Calculations on PbSi$_{4}$Ge$_{5}$ (R3m) with LAK yield a D(E) averaged from about 0.2 eV below to about 0.2 eV above E$_{F}$ of 0.099 states/eV per atom.
Calculations on ZrC (zirconium monocarbide) (Fm$\bar{3}$m) (on the lattice of TiC) with DFT-PBEsol yield a Hill-averaged Poisson ratio of 0.299, a polycrystalline longitudinal elastic wave velocity v$_{l}$ of 10.39 km s⁻¹, a v$_{t}$ (polycrystal) of 5.564 km s⁻¹ and a Debye temperature Θ$_{D}$ from the average sound velocity of 861.7 K. In the lab, unstrained ZrC (NaCl type, Fm-3m) shows a Debye temperature of 649 K (calorimetric). In the lab, unstrained ZrC (cubic, Fm-3m) shows a Poisson's ratio of 0.196 (293 K, polycrystal average from single-crystal data).
Calculations on Pd$_{2}$InAl$_{3}$ (Fmm2) (+2% biaxial strain in the (100) plane) with MACE-MPA-0 (machine-learned potential) yield a strain energy of 8.237 meV per atom and an average in-plane normal stress (+ tensile, − compressive) of 3.718 GPa.
With r²SCAN+rVV10, we obtain for Pb$_{4}$SiC$_{3}$ (P3m1) a D(E) averaged from about 0.2 eV below to about 0.2 eV above E$_{F}$ of 0.293 states/eV per atom.